methylated a-SiO2 (SiOCH model) with 2.8 Si-CH3 and 1.4 OH per nm², reaction O-H* + Si(OH)(OtBu)3 → O-Si(OtBu)3* + H2O (Si(OH)(OtBu)3 = tris(tert-butoxy)(hydroxy)silane), at a gas pressure of 10 Pa, in a 1.45 nm² simulation cell | transition-state theory on r²SCAN+rVV10 (remark: this method missed its lab check on sticking probabilities; one patch of a glass that a learned potential made; the slab may have a lower form; with estimated vibrations) | log10 of the net rate per site in s⁻¹, ignoring competing reactions (150 °C): -11.5 | log10 of the net rate per site in s⁻¹, ignoring competing reactions (250 °C): -10.1 | log10 of the net rate per site in s⁻¹, ignoring competing reactions (350 °C): -9.2 | log10 of the net rate per site in s⁻¹, ignoring competing reactions (450 °C): -8.5